Q: What does HSE06 on r2SCAN geometries give for an O atom (bonded to 3 In and 1 Ga; 3.08 Å from the defect) at an O vacancy holding one H (charge -1; as H on metal; the missing O was bonded to 2 In and 2 Zn; nearest metals In at 2.1 Å, Zn at 2.2 Å, Zn at 2.3 Å, In at 2.4 Å and In at 2.8 Å) in amorphous In-Ga-Zn oxide (In:Ga:Zn = 4:2:3) (remark: such values missed their lab check; a learned potential made the glass; it may ionize in a larger cell; metals trap two of the electrons, and in HSE06 such forms are almost never as stable as charge +1; the sign means little, as η is near 1)?
A: The NQCC C_Q for ¹⁷O is -2.90 MHz.

Q: What does LAK on r2SCAN geometries give for an O atom (of a hydroxyl; neighbours Ga at 1.89 Å (which has 5 O), In at 2.08 Å (5 O); H at 1.013 Å; 1.01 Å from the defect) at interstitial H (charge +1; as a hydroxyl; nearest metals Ga at 2.5 Å, In at 2.6 Å, In at 2.7 Å, In at 2.9 Å and Ga at 2.9 Å) in amorphous InGaZnO4 (remark: such values missed their lab check; a learned potential made the glass; includes a lasting rearrangement of the glass; the sign means little, as η is near 1)?
A: The NQCC C_Q for ¹⁷O is -3.71 MHz and the η (EFG) is 0.86.

Task: estimate the r2SCAN with semicore states result for an O atom (bonded to 1 In and 2 Ga at 1.84 to 2.19 Å) in amorphous In-Ga-Zn oxide (In:Ga:Zn = 1:3:2) (defect-free, quenched sample 5) (remark: such values missed their lab check; a learned potential made the glass).
Answer: NQCC C_Q for ¹⁷O 4.35 MHz

Q: What does LAK on r2SCAN geometries give for an O atom (bonded to 2 In and 1 Ga at 1.82 to 2.16 Å) in amorphous 1:2:1 indium-gallium-zinc oxide (defect-free, melt-quenched sample 1) (remark: such values missed their lab check; a learned potential made the glass)?
A: The NQCC C_Q for ¹⁷O is 4.42 MHz.

Q: What does LAK on r2SCAN geometries give for an O atom (bonded to 1 In, 2 Ga and 1 Zn; 3.13 Å from the defect) at an O vacancy (charge +2; the missing O was bonded to 2 In and 2 Ga; nearest metals In at 2.2 Å, Ga at 2.2 Å, Ga at 2.3 Å, In at 2.4 Å and In at 3.0 Å) in amorphous In-Ga-Zn oxide (In:Ga:Zn = 3:2:1) (remark: such values missed their lab check; a learned potential made the glass; includes a lasting rearrangement of the glass)?
A: The NQCC C_Q for ¹⁷O is 3.01 MHz.

Task: estimate the r2SCAN with semicore states result for an O atom (bonded to 3 In at 2.11 to 2.17 Å) in amorphous 3:1:1 indium-gallium-zinc oxide (defect-free, melt-quenched sample 1) (remark: such values missed their lab check; a learned potential made the glass).
Answer: NQCC C_Q for ¹⁷O 3.85 MHz

Task: estimate the LAK on r2SCAN geometries result for an O atom (bonded to 1 In and 3 Zn; 3.68 Å from the defect) at interstitial H (charge -1; as a hydroxyl; nearest metals In at 2.5 Å, In at 2.6 Å, Zn at 2.6 Å, Zn at 2.8 Å and In at 2.9 Å) in amorphous In-Ga-Zn oxide (In:Ga:Zn = 1:1:2) (remark: such values missed their lab check; a learned potential made the glass; metals trap two of the electrons, and in HSE06 such forms are almost never as stable as charge +1).
Answer: NQCC C_Q for ¹⁷O 4.34 MHz

Q: What does HSE06 on r2SCAN geometries give for an O atom (bonded to 4 Ga; 3.40 Å from the defect) at an O vacancy holding one H (charge +1; as H on metal; the missing O was bonded to 3 Ga; nearest metals Ga at 1.8 Å, Ga at 2.3 Å, Ga at 2.8 Å, Ga at 3.0 Å and Ga at 3.1 Å) in amorphous 1:4:1 indium-gallium-zinc oxide (remark: such values missed their lab check; a learned potential made the glass)?
A: The NQCC C_Q for ¹⁷O is 3.22 MHz.

Task: estimate the LAK on r2SCAN geometries result for an O atom (bonded to 1 In and 2 Ga; to 2 In and 1 Ga without the defect; 2.91 Å from the defect) at an O vacancy holding one H (charge -1; as H on metal; the missing O was bonded to 3 In and 1 Ga; nearest metals In at 2.1 Å, Ga at 2.2 Å, In at 2.5 Å, In at 2.7 Å and In at 3.7 Å) in amorphous In-Ga oxide (In:Ga = 3:1) (remark: such values missed their lab check; a learned potential made the glass; it may ionize in a larger cell; metals trap two of the electrons, and in HSE06 such forms are almost never as stable as charge +1).
Answer: NQCC C_Q for ¹⁷O 3.76 MHz

Q: What does LAK on r2SCAN geometries give for an O atom (bonded to 4 In; 3.73 Å from the defect) at an O vacancy holding two H (charge +2; as one H on metal and a hydroxyl; the missing O was bonded to 3 In and 1 Zn; nearest metals In at 2.0 Å, In at 2.5 Å, In at 2.6 Å, Zn at 2.6 Å and In at 3.6 Å) in amorphous 5:1:3 indium-gallium-zinc oxide (remark: such values missed their lab check; a learned potential made the glass)?
A: The NQCC C_Q for ¹⁷O is 2.24 MHz.

Q: What does HSE06 on r2SCAN geometries give for an O atom (neighbours Zn at 1.92 Å (which has 4 O), In at 2.06 Å (6 O), In at 2.13 Å (6 O), In at 2.23 Å (5 O); 3.37 Å from the defect) at an O vacancy holding one H (charge -1; as H on metal; the missing O was bonded to 1 In and 2 Ga; nearest metals Ga at 1.9 Å, In at 2.0 Å, Ga at 2.7 Å, Zn at 3.1 Å and Zn at 3.3 Å) in amorphous 2:1:1 indium-gallium-zinc oxide (remark: such values missed their lab check; a learned potential made the glass; it may ionize in a larger cell; metals trap two of the electrons, and in HSE06 such forms are almost never as stable as charge +1)?
A: The NQCC C_Q for ¹⁷O is -1.77 MHz and the η (EFG) is 0.32.

Task: estimate the LAK on r2SCAN geometries result for an O atom (bonded to 3 Ga; 2.20 Å from the defect) at interstitial H (charge -1; as a hydroxyl; nearest metals In at 2.7 Å, In at 2.7 Å, Ga at 2.9 Å, In at 3.0 Å and In at 3.0 Å) in amorphous oxide of In and Ga in the atomic ratio 1:1 (remark: such values missed their lab check; a learned potential made the glass; metals trap two of the electrons, and in HSE06 such forms are almost never as stable as charge +1).
Answer: NQCC C_Q for ¹⁷O 4.01 MHz

Q: What does HSE06 on r2SCAN geometries give for an O atom (bonded to 4 In; 3.00 Å from the defect) at an O vacancy holding two H (charge 0; as two H on metals; the missing O was bonded to 3 In; nearest metals In at 1.7 Å, In at 2.3 Å, In at 2.3 Å, In at 3.1 Å and In at 3.6 Å) in amorphous In-Ga-Zn oxide (In:Ga:Zn = 10:1:1) (remark: such values missed their lab check; a learned potential made the glass; the sign means little, as η is near 1)?
A: The NQCC C_Q for ¹⁷O is -1.38 MHz.

Task: estimate the LAK on r2SCAN geometries result for an O atom (neighbours Ga at 1.86 Å (which has 4 O), Ga at 1.95 Å (5 O), Ga at 1.99 Å (3 O); 2.07 Å from the defect) at an O vacancy holding two H (charge 0; as two H on metals; the missing O was bonded to 3 Ga; nearest metals Ga at 1.6 Å, Ga at 2.2 Å, Ga at 3.1 Å, Zn at 3.2 Å and Ga at 3.3 Å) in amorphous Ga-Zn oxide (Ga:Zn = 2:1) (remark: such values missed their lab check; a learned potential made the glass).
Answer: NQCC C_Q for ¹⁷O 5.75 MHz and η (EFG) 0.34

Task: estimate the r2SCAN with semicore states result for an O atom (bonded to 3 In and 1 Zn at 1.97 to 2.29 Å) in amorphous oxide of In and Zn in the atomic ratio 5:1 (defect-free, melt-quenched sample 2) (remark: such values missed their lab check; a learned potential made the glass).
Answer: NQCC C_Q for ¹⁷O 1.96 MHz

Task: estimate the r2SCAN meta-GGA result for an O atom (of a hydroxyl; neighbours Zn at 2.00 Å (which has 3 O), Zn at 2.02 Å (5 O), In at 2.16 Å (6 O); H at 1.010 Å; 1.01 Å from the defect) at interstitial H (charge -1; as a hydroxyl; nearest metals Zn at 2.3 Å, Zn at 2.4 Å, In at 2.7 Å, Zn at 2.7 Å and Zn at 2.8 Å) in amorphous oxide of In and Zn in the atomic ratio 1:3 (remark: such values missed their lab check; a learned potential made the glass; it may ionize in a larger cell; metals trap two of the electrons, and in HSE06 such forms are almost never as stable as charge +1).
Answer: NQCC C_Q for ¹⁷O -3.81 MHz and η (EFG) 0.58